formula  symmetry  theory  result  measured
CrNbN2  R-3m, #166  PET-OMat-S (machine-learned potential)  G_VRH 111.7 GPa; polycrystalline Young's modulus (Hill) 296.8 GPa; elastic tensor component C11 513.2 GPa; elastic tensor component C12 237.2 GPa; elastic tensor component C13 199.9 GPa; elastic tensor component C33 353.9 GPa  -
ZnSiO3  Pnma, #62  rigid-ion Morse (force field)  G_VRH 117.1 GPa; polycrystalline Young's modulus (Hill) 302.7 GPa; relative energy E_rel (reference: Cm structure) -53.38 meV atom⁻¹; Hill-averaged Poisson ratio 0.292; longitudinal wave velocity of the polycrystalline aggregate 8.525 km/s; v_t (polycrystal) 4.621 km/s  -
K4Cl3Br  Pmmm, #47  MACE-MPA-0 (machine-learned potential)  G_VRH 8.88 GPa; polycrystalline Young's modulus (Hill) 22.81 GPa; Hill-averaged Poisson ratio 0.284; longitudinal wave velocity of the polycrystalline aggregate 3.483 km/s; v_t (polycrystal) 1.912 km/s; θ_D^el 205.9 K  -
Mo  -  MACE-MPA-0 (machine-learned potential)  G_VRH 109.5 GPa; polycrystalline Young's modulus (Hill) 293.5 GPa; elastic tensor component C11 515.8 GPa; elastic tensor component C12 202.8 GPa; elastic tensor component C44 85.86 GPa; Hill-averaged Poisson ratio 0.341  shear modulus 126 GPa (polycrystal, 293 K), Young's modulus 317 GPa (bcc, 293 K), C11 464.7 GPa (bcc, single crystal, listed beside 0 K calculations), C12 176 GPa (bcc), C44 110 GPa (single crystal, 293 K, ultrasonic), Poisson's ratio 0.305 (isotropic-solid value)